Calculated properties

Calculations on Mn on Ga's site next to interstitial Be in wurtzite GaN (space group P63mc) (charge +1, spin 5/2, about Cs symmetry, nucleus: Ga with 4 N at 1.88 to 2.03 Å and 1 Be at 2.27 Å, 3.6 Å from the atom with the most spin, mean of 2 alike) with PBEsol on HSE06 geometries (remark: the isotropic part lacks core polarization) yield a gallium-69 contact hyperfine constant of 13.8 MHz and an anisotropic part (A∥ − a_iso)/2 of the ⁶⁹Ga hyperfine interaction of 0.67 MHz.

With r²SCAN on HSE06 geometries, we obtain for a Fe dopant on a Ga site next to a F dopant on an O site in monoclinic Ga₂O₃ (charge 0, spin 2, on the O site with 3 Ga at a mean 1.91 Å and the Ga site with 6 O at a mean 2.00 Å, about C1 symmetry, nucleus: Ga with 4 O at 1.82 to 1.87 Å, 3.3 Å from the atom with the most spin) (remark: the isotropic part lacks core polarization; in a test radical the isotropic part was over 25% off the all-electron value) a gallium-69 contact hyperfine constant of 9.95 MHz and an anisotropic part (A∥ − a_iso)/2 of the ⁶⁹Ga hyperfine interaction of 0.63 MHz.

With PBEsol on HSE06 geometries, we obtain for a H interstitial defect next to a Se dopant on an As site in zinc blende GaAs (charge +1, spin 1/2, about C3v symmetry, nucleus: Ga with 4 As at 2.44 to 2.45 Å, 5.86 Å from the atom with the most spin, mean of 3 alike) (remark: this charge is never the stable one; the isotropic part lacks core polarization) a gallium-69 contact hyperfine constant of 36.8 MHz and an anisotropic part (A∥ − a_iso)/2 of the ⁶⁹Ga hyperfine interaction of 2.10 MHz.